Calculated properties

When the initial uptake of bis(ethylcyclopentadienyl)ruthenium after the inhibitor butanethiol (100 Pa; a full layer wherever it stays) on bare Cu(111) vs. methylated a-SiO2 as a SiOCH model (2.8 nm⁻² Si-CH3, 1.4 nm⁻² OH) (precursor supplied at 10 Pa) is calculated with transition-state theory on r2SCAN+rVV10 (no better than guessing on published processes) (remark: this method missed its lab check on sticking probabilities; first steps on ideal surfaces, not a film's selectivity; one patch of a glass that a learned potential made; the limits are for a further step that takes 1 s or no time; the slab may have a lower form; this approach missed its lab check on selectivity; uptake on Cu(111) is rough; uptake on SiOCH may be too high), the lower bound on log10 of the ratio of uptake rates, Cu(111) to SiOCH, at 150 °C is -20.5 and the upper limit of log10 of the uptake rate on Cu(111) over that on SiOCH at 150 °C is -16.6.